* fcc Ag, -0.75% (110) biaxial strain: SCC-DFTB (tight binding) density of electronic states g(E) within roughly 0.2 eV on either side of the Fermi level 0.336 states/eV per atom, mean Fermi speed 11.71 10⁵ m/s, strain energy 0.753 meV atom⁻¹, mean in-plane normal stress in the tension-positive convention -0.875 GPa
* BaRhAu2 (space group R-3m): DFT (PBEsol) density of electronic states g(E) within roughly 0.2 eV on either side of the Fermi level 0.632 states/eV per atom, mean Fermi speed 4.611 10⁵ m/s, Hill shear modulus 27.01 GPa, E_VRH 71.37 GPa, elastic stiffness coefficient c11 165.0 GPa, elastic stiffness coefficient c12 58.89 GPa
* Ti4BN3 (space group Pm-3m), cell parameters taken from Zr4BN3: v2-sregTM density of electronic states g(E) within roughly 0.2 eV on either side of the Fermi level 0.488 states/eV per atom
* Sb3Al2N5 (space group I-4m2), on the lattice of In3Al2N5: TASK density of electronic states g(E) within roughly 0.2 eV on either side of the Fermi level 0.328 states/eV per atom
* NbSi4GeC4 (space group Cm): r2SCAN meta-GGA density of electronic states g(E) within roughly 0.2 eV on either side of the Fermi level 0.257 states/eV per atom
* Sn3Ge4C (space group P3m1), uniaxial ε_[0001] = +2%, ε⊥ = 0: PBEsol+D3(BJ) (remark: doubtful) density of electronic states g(E) within roughly 0.2 eV on either side of the Fermi level 0.139 states/eV per atom
* ordered Ti0.5Hf0.5 (space group Pmma): MS1 density of electronic states g(E) within roughly 0.2 eV on either side of the Fermi level 0.920 states/eV per atom, mean Fermi speed 3.086 10⁵ m/s
* IrSn2 (space group I4/mcm): rSCAN density of electronic states g(E) within roughly 0.2 eV on either side of the Fermi level 0.329 states/eV per atom
* Cd3GeN (space group Pm-3m): LDA (VWN) density of electronic states g(E) within roughly 0.2 eV on either side of the Fermi level 0.481 states/eV per atom
* hcp Au (space group P63/mmc): r2SCAN meta-GGA density of electronic states g(E) within roughly 0.2 eV on either side of the Fermi level 0.278 states/eV per atom
* CaPtGe (space group Imm2), under 1.5 GPa pressure: HSE06 hybrid DFT density of electronic states g(E) within roughly 0.2 eV on either side of the Fermi level 0.301 states/eV per atom
* CdPt2In (space group Pmm2): r2SCAN meta-GGA density of electronic states g(E) within roughly 0.2 eV on either side of the Fermi level 0.257 states/eV per atom, mean Fermi speed 11.61 10⁵ m/s
* TiP (space group Fm-3m): DFT-LDA density of electronic states g(E) within roughly 0.2 eV on either side of the Fermi level 0.668 states/eV per atom, mean Fermi speed 5.017 10⁵ m/s
* La2NiInC (space group P4/mmm): r2SCAN meta-GGA density of electronic states g(E) within roughly 0.2 eV on either side of the Fermi level 0.862 states/eV per atom, Drude plasma energy ħω_p averaged over directions 3.516 eV, unscreened plasma energy in the basal plane 3.160 eV, Drude plasma energy ħω_p along the c axis 4.136 eV, (ρλ)_avg over directions 17.66 10⁻¹⁶ Ω m², in-plane ρλ product 22.37 10⁻¹⁶ Ω m²
* V3In (space group Pm-3n): MS-PBEl density of electronic states g(E) within roughly 0.2 eV on either side of the Fermi level 1.820 states/eV per atom
* TaRh (space group P2_1/m): DFT (PBEsol) density of electronic states g(E) within roughly 0.2 eV on either side of the Fermi level 0.665 states/eV per atom, mean Fermi speed 4.721 10⁵ m/s, Hill shear modulus 84.94 GPa, E_VRH 228.9 GPa, Drude plasma energy ħω_p averaged over directions 5.457 eV, (ρλ)_avg over directions 9.215 10⁻¹⁶ Ω m²
* Cu4SnBi (space group F-43m): WC density of electronic states g(E) within roughly 0.2 eV on either side of the Fermi level 0.332 states/eV per atom
* La2AgAuIn2Ga4 (space group C2): HSEsol+SOC density of electronic states g(E) within roughly 0.2 eV on either side of the Fermi level 0.245 states/eV per atom
* Y4NiCu3 (space group P4/mmm), cell parameters taken from Sc4NiCu3: WC+SOC density of electronic states g(E) within roughly 0.2 eV on either side of the Fermi level 0.633 states/eV per atom
* Ni4InSb (space group C2/m): r2SCAN+rVV10 density of electronic states g(E) within roughly 0.2 eV on either side of the Fermi level 0.596 states/eV per atom
* ZrAuZn (space group P6_3/mmc): DFT-LDA density of electronic states g(E) within roughly 0.2 eV on either side of the Fermi level 0.441 states/eV per atom
* TaNb3AsBi3 (space group Pmm2), [010] axis strained uniaxially by +2.4%: optPBE-vdW density of electronic states g(E) within roughly 0.2 eV on either side of the Fermi level 0.323 states/eV per atom, strain energy 3.340 meV atom⁻¹, longitudinal stress in uniaxial tension (+) or compression (−) 1.907 GPa
* Sr2Cu2HgO2Se2 (space group I4/mmm): LDA (VWN) density of electronic states g(E) within roughly 0.2 eV on either side of the Fermi level 0.054 states/eV per atom
* ordered Sn0.5Ge0.5 (space group P6_3mc), [0001] axis strained uniaxially by -0.5%: SCAN density of electronic states g(E) within roughly 0.2 eV on either side of the Fermi level 0.030 states/eV per atom, strain energy 0.278 meV atom⁻¹, longitudinal stress in uniaxial tension (+) or compression (−) -0.582 GPa
* FeSi2 (space group Fm-3m), +1% (111) biaxial strain, out-of-plane dimension fixed: DFT-LDA density of electronic states g(E) within roughly 0.2 eV on either side of the Fermi level 0.855 states/eV per atom, mean Fermi speed 4.124 10⁵ m/s, strain energy 3.241 meV atom⁻¹, mean in-plane normal stress in the tension-positive convention 4.086 GPa
* Sc6Ga2C (space group Fm-3m): BLYP (remark: doubtful: the average over energy may be far from the value at the Fermi level itself, and can even change the other way) density of electronic states g(E) within roughly 0.2 eV on either side of the Fermi level 0.809 states/eV per atom
* Hf2RhZn (space group Fm-3m): r2SCAN meta-GGA density of electronic states g(E) within roughly 0.2 eV on either side of the Fermi level 0.809 states/eV per atom, mean Fermi speed 4.076 10⁵ m/s
* Y2Ir2In (space group Immm): vdW-DF2 density of electronic states g(E) within roughly 0.2 eV on either side of the Fermi level 0.733 states/eV per atom
* Pt2AuAl (space group P4/mmm): r2SCAN meta-GGA density of electronic states g(E) within roughly 0.2 eV on either side of the Fermi level 0.141 states/eV per atom
* NiCu2Sn4 (space group C2/m): r2SCAN meta-GGA density of electronic states g(E) within roughly 0.2 eV on either side of the Fermi level 0.327 states/eV per atom
* Mg5Au (space group P4/mmm), cell parameters taken from Mg5Ni: r2SCAN meta-GGA density of electronic states g(E) within roughly 0.2 eV on either side of the Fermi level 0.343 states/eV per atom, Drude plasma energy ħω_p averaged over directions 7.533 eV, unscreened plasma energy in the basal plane 7.650 eV, Drude plasma energy ħω_p along the c axis 7.292 eV, (ρλ)_avg over directions 10.36 10⁻¹⁶ Ω m², in-plane ρλ product 9.941 10⁻¹⁶ Ω m²
* Ti2AlN (space group P6_3/mmc), [1-100] axis strained uniaxially by +2%: rVV10 density of electronic states g(E) within roughly 0.2 eV on either side of the Fermi level 0.486 states/eV per atom